Simulation summary

* F⁻ formation from gas-phase CF2Br2⁻ by neutral loss of CFBr2: ωB97M-V//ωB97X-D3(BJ) (remark: not checked against measurements) fragmentation energy at 0 K 2.71 eV
* gas-phase dissociation SiCpCl3⁻ → SiCl3⁻ + Cp: ωB97M-V//ωB97X-D3(BJ) (remark: not checked against measurements) fragmentation energy at 0 K 0.60 eV
* gas-phase dissociation MgCp(SH)⁻ → Mg(SH)⁻ + Cp: ωB97M-V//ωB97X-D3(BJ) (remark: not checked against measurements) fragmentation energy at 0 K 2.33 eV
* gas-phase dissociation Mo(iPrCp)2H⁺ (rearranged) → Mo(iPrCp)H⁺ + iPrCp: ωB97M-V//ωB97X-D3(BJ) (remark: not checked against measurements; a ground state's spin is unsure) fragmentation energy at 0 K 5.28 eV
* splitting of InF2(NH2)⁺ in vacuum into neutral InF2 and the NH2 cation: ωB97M-V//ωB97X-D3(BJ) (remark: not checked against measurements) fragmentation energy at 0 K 4.21 eV
* S atom loss from the rearranged gas-phase AsS2⁺ ion to give AsS⁺: ωB97M-V//ωB97X-D3(BJ) (remark: not checked against measurements) fragmentation energy at 0 K 2.66 eV
* gas-phase dissociation Hf(NH2)(NMe2)2⁻ → Hf(NH2)(NMe2)⁻ + NMe2: ωB97M-V//ωB97X-D3(BJ) (remark: not checked against measurements) fragmentation energy at 0 K 3.85 eV
* anion dissociation (NbFCl3⁻ → NbFCl2⁻ + Cl, gas phase): ωB97M-V//ωB97X-D3(BJ) (remark: not checked against measurements) fragmentation energy at 0 K 4.68 eV
* gas-phase formation of H⁻ and CHBr2 from the loosely held adduct CH2Br2⁻: ωB97M-V//ωB97X-D3(BJ) (remark: not checked against measurements) fragmentation energy at 0 K 4.23 eV
* anion dissociation (TeOF2⁻ → TeOF⁻ + F, gas phase): ωB97M-V//ωB97X-D3(BJ) (remark: not checked against measurements) fragmentation energy at 0 K 4.19 eV
* gas-phase dissociation CF2=C=CF2⁻ → C3F3⁻ + F, parent molecule: tetrafluoroallene: ωB97M-V//ωB97X-D3(BJ) (remark: not checked against measurements) fragmentation energy at 0 K 3.56 eV
* gas-phase dissociation Rh(EtCp)(CO)⁻ → Rh(CO) + EtCp⁻: ωB97M-V//ωB97X-D3(BJ) (remark: not checked against measurements) fragmentation energy at 0 K 2.59 eV